Calculated properties

crystal & symmetry & case & method & remark & result \\
\hline
PtAu₈ & No. 139 & (001) surface plane, thickness t = 4.1 Å & r2SCAN meta-GGA & - & density of states N(E) averaged over approximately EF ± 0.2 eV 0.314 states/eV per atom \\
ZrTiMo2C4 & C2/m & (010) surface, 6.2 Å film & DFT (PBEsol) & - & work function Φ 3.89 eV \\
ferruccite (NaBF₄) & - & - & DFT-LDA & - & calculated lowest direct band-gap energy E_dir 8.178 eV \\
CdAlAsSe & No. 160 & - & HSE06 hybrid DFT & - & mean atomic volume 25.4 A^3/atom \\
K2Na2PdPtAs4 & C2/m & - & WC & - & electron effective mass 0.28 m₀ \\
ordered InP₀.₂₅As₀.₂₅Sb₀.₅ & No. 38 & Te_{As} defect, 1 out of 4 & HSE06 hybrid DFT & doubtful: it includes the strain energy of another functional's geometry & energy of substitution 0.36 eV \\
SrMgAu2Ge2 & P-3m1 & - & DFT (PBEsol) & - & ΔEf -0.55 eV per atom \\
Ag₁₁AuSn₄ & No. 47 & pair in the middle configuration & DFT (PBEsol) & - & density of states N(E) averaged over approximately EF ± 0.4 eV 0.289 states/eV per atom; pairwise interaction energy ΔE_int (positive = repulsive) -0.017 eV \\
WRuIr₂O₈ & No. 35 & - & DFT-LDA & - & density of states N(E) averaged over approximately EF ± 0.4 eV 0.500 states/eV per atom \\
beta-LaS₂ & - & O_{S} defect (site 2 of 3), 1 out of 32 & r2SCAN meta-GGA & - & energy of substitution -0.74 eV \\
Bi2Se3 & P21/m & (100) surface, 14.4 Å film & mBEEF & doubtful: it includes the strain energy of another functional's geometry & surface formation energy 0.10 J m⁻² \\
AlBNP & No. 26 & - & PBE0 & - & calculated largest energy gap near the Fermi level 2.282 eV; calculated HOMO-LUMO gap 2.282 eV \\